Calculated properties

PBE+D3 gives spinel cadmium iron oxide [Fd-3m, cubic] a spin moment per Fe atom of 3.60 μB.